Calculations on the (114) surface of PdPtS2 (I4122) with r2SCAN yield a surface energy γ of 0.98 J/m².
Calculations on Sr3Fe2Si3O12 (Ia-3d) with r2SCAN+U yield a crystallographic density Dx of 4.56 g/cc and a signed distance to the hull of all other phases (positive above) of 46 meV/atom.
Calculations on Ga3B17N18 (#38) with an independent-particle absorption spectrum (r2SCAN, shifted to HSE06's gap) yield a theoretical energy of the absorption threshold above the fundamental gap of 0.06 eV, a birefringence at 589 nm of 0.303 and an index of refraction n for 589 nm light of 1.72.
Calculations on Co9SnGe8 (#187) with r2SCAN yield a net magnetization of 0.00 μ_B/atom.
With r2SCAN+rVV10, we obtain for a (11-1) slab of Tl5SrTiNbSe8 (#7) a surface energy γ of 0.27 J/m².
With r2SCAN, we obtain for RhBe2Al4 (#63) a crystallographic density Dx of 3.96 g/cc, a cohesion energy of 4.24 eV per atom and a N(EF) of 0.181 per eV per atom.
With Meep, on r2SCAN, we obtain for HfTa3Ge4As4 (#99) an extinction ratio of the wire-grid polariser at a wavelength of 365 nm of 50.8 dB and a WGP transmittance at 365 nm of 59 %.
Calculations on SnGe3Se4 (#160) (temperature: 900, bands: hse06, carriers: electrons, doping: 19) with AMSET without the carriers' screening of phonons (r2SCAN's bands fitted to HSE06's, with spin-orbit coupling) yield an n-type Seebeck coefficient S (10¹⁹ cm⁻³, 900 K, AMSET) of -264 uV/K, a (S²σ)_max (n-type, T = 900 K, AMSET) of 31.4 μW/(cm K²), an AMSET-calculated best-axis power factor (PF) at 900 K, maximized over electron concentration of 40.2 μW/(cm K²), a ratio of the maximum n-type power factor along the best axis to the worst-axis power factor at the same carrier concentration (AMSET, 900 K) of 1.5 and a peak n-type ZT at 900 K with an assumed lattice thermal conductivity of 1.14.
With perturbation theory (r2SCAN), we obtain for Zn2SbAs (#19) (temperature: 600, bands: hse06, carriers: electrons, doping: 19) an electronic contribution to the dielectric constant as entered in AMSET of 20.0.
With r2SCAN, we obtain for Ag2In3AsS4 (Cmc21) a compression modulus of 57 GPa.
Calculations on Ge4SeS3 (P-1) with r2SCAN+D4 yield a compression modulus of 27 GPa.
With Boltzmann equation in r2SCAN+U, we obtain for CuO (#15) (temperature: 300) (remark: without scattering by spins) an average lattice thermal conductivity at 300 K (r2SCAN+U) of 54.9 W/(m K), a κ_lat along the lowest-conductivity axis (T = 300 K, BTE, r²SCAN+U) of 37.67 W/(m K) and a ratio of κph along the most conductive direction to that along the least conductive (300 K, Boltzmann equation, r²SCAN+U) of 1.95.
Calculations on antipovite (Cu5O2(PO4)2) with derived from displacements and Berry phases for the dielectric response (r2SCAN+U) yield a lowest polar phonon frequency of 85 cm^-1.
Calculations on BaMg2Bi2 (#164) (wavelength: 980, thickness: 1000, diameter: 20, bias: 1, gap: HSE06, bands: hse06) with a photodiode's simulation (drift-diffusion, with HSE06's gap and carriers and r2SCAN's spectrum) yield a photodiode 3 dB bandwidth of 24.75 GHz, a quantum efficiency under 980 nm illumination of 98 %, a η × f_3dB of 24.15 GHz and a photocurrent density at saturation of 1897.9 A/cm².
With DD-r2SCANH with spin-orbit coupling, we obtain for KB3Se5 (#18) an energy by which the lowest direct gap exceeds the band gap with the DD-r2SCANH functional of 0.32 eV.
Calculations on ScZr4Os5 (#83) with r2SCAN yield a rigidity modulus of 108 GPa and an E of 277 GPa.
With r2SCAN+rVV10, we obtain for a (112) slab of (As2)(As4S4) (#115) a surface energy γ of 0.10 J/m².
With r2SCAN, we obtain for ScAu3 (#139) a current spin polarization P (majority minus minority) of 0.00 %, a smallest principal plasma frequency of 4.56 eV, a highest Drude plasma frequency along any direction of 5.46 eV, a product of bulk resistivity and electron mean free path of 13.2 10⁻¹⁶ Ω m², a resistivity × electron MFP, best axis of 12.1 10⁻¹⁶ Ω m² and a ρλ along the worst axis of 16.3 10⁻¹⁶ Ω m².
With Boltzmann equation in r2SCAN, we obtain for ZrSiO4 (#141) (temperature: 300, grain: 20) an orientation-averaged phonon thermal conductivity at 300 K from r²SCAN Boltzmann transport calculations of 21.49 W/(m K), a smallest eigenvalue of the κL tensor at 300 K (r2SCAN-BTE) of 20.16 W/(m K), a max-to-min anisotropy ratio of the phonon thermal conductivity at 300 K from r²SCAN BTE calculations of 1.20, a mean relative phonon linewidth at 300 K (BTE, r2SCAN) of 0.89 %, a coherence fraction κC/(κP + κC) at 300 K from r2SCAN BTE calculations of 1.68 % and a direction-averaged κL (r2SCAN, 300 K, 20 nm grains) of 7.4 W/(m K). In the lab, it shows a thermal conductivity of 6.1 W/(m K) (zircon, ceramic).
Calculations on Ta2W2B (#63) with r2SCAN yield a ΔHf of -0.41 eV per atom.
With r2SCAN+rVV10, we obtain for GeAs2Se4 (#166) a crystallographic density Dx of 5.63 g/cc, a signed distance to the hull of all other phases (positive above) of 73 meV/atom and a cohesion energy of 3.12 eV per atom.
With r2SCAN, we obtain for a (110) slab of NbSb3O7 (#2) a surface energy γ of 0.12 J/m².
With r2SCAN, from the optical spectrum, we obtain for RbKAu4 (F-43m) a plasma frequency ωp of the free electrons of 4.83 eV.
Calculations on a (101) slab of Ni2Pt (#71) with r2SCAN yield a work function of 5.02 eV.